Computed values

MnNi₃ in Pm-3m, No. 221, biaxial ε_∥ = +1.6%, (110) plane by MEAM (force field) → strain energy E_s 5.329 meV per atom, avg. in-plane stress (+ = tension) 4.652 GPa
Ta3Co8Al in C2/m, at 1.5 GPa by DFT (PBE) → longest Ta–neighbour distance in the first coordination sphere 2.813 Å, ΔV/V_0 -0.634 %